## monoclinic HfO2(-111) hydroxylated to 2.3 OH/nm² at terminal sites and 2.3 OH/nm² at bridging sites, tricarbonyl(2,3-dimethylbutadiene)ruthenium adsorbed, simulation cell cross-section 1.31 nm²
rev-vdW-DF2//r2SCAN+rVV10 results
remark: not checked against measurements
molecular adsorption energy (negative if bound): -0.81 eV